Calculated properties

Crystal & Space group & System & Method & Remark & Result \\
\hline
Cd3HgTe4 & I-42m & Bi substituting for Te, 1 in 16 & HSE06 hybrid DFT & - & calculated E$_{gap}$ (HOMO-LUMO) 0.000 eV; maximum local spin moment 0.258 μB \\
ScZrNi2 & Fm-3m & - & r2SCAN meta-GGA & - & cell parameter a 6.346 Å \\
Cd$_{4}$S$_{3}$SnTe$_{2}$ & Cm & V$_{\mathrm{Te}}^{0}$ (next to 3 Cd and 3 Sn), 30-atom simulation cell & DFT (PBEsol) & - & density of states N(E) averaged over approximately E$_{F}$ ± 0.4 eV 0.181 states/eV per atom \\
Al$_{3}$Ga$_{3}$N$_{5}$P & Cm & Al$_{\mathrm{i}}^{0}$, 36-atom host supercell, chemical potentials taken from the elemental phases & HSE06 hybrid DFT & doubtful: it includes the strain energy of another functional's geometry & formation enthalpy 4.89 eV \\
AgAl$_{2}$Co & P$\bar{3}$m1 & (11$\bar{2}$0) face, 8.5 Å thick layer & HSE06 hybrid DFT & - & net magnetic moment μ 0.35 Bohr magnetons per atom \\
In$_{5}$NiPd$_{6}$ & Immm & (001) face, 12.9 Å thick layer & BEEF-vdW & - & work function φ 4.54 eV \\
Co$_{2}$MgZr$_{3}$ & P4/mmm & (110) face, 4.3 Å thick layer & DFT (PBEsol) & - & avg. NN distance r$_{NN}$ 2.523 Å; film thickness t from the outermost nuclear positions 2.429 Å; shortest interatomic distance 2.412 Å \\
BrCl$_{5}$Cs$_{2}$Ni & I4mm & - & DFT-LDA & - & G$_{H}$ 8.97 GPa; Young's modulus (Voigt–Reuss–Hill average) 23.18 GPa; elastic constant C$_{11}$ 32.67 GPa; elastic constant C$_{12}$ 9.89 GPa \\